Q: What does HSE06 ΔSCF on r2SCAN+rVV10 geometries give for a surface As atom (bonded to 2 Ga and In, and to C of the adsorbate; 0.4 Å below the adsorbate-free surface's top heavy atom) beside intact adsorbed hexafluoroacetylacetone (enol) on clean In₀.₅Ga₀.₅As(110) slab (surface coverage 0.69 nm⁻²) (remark: its lab check passed, but had no case like this; the alloy is an ordered stand-in)?
A: The core-level As 3d5/2 binding-energy shift (relative to the substrate's own line) is 0.77 eV.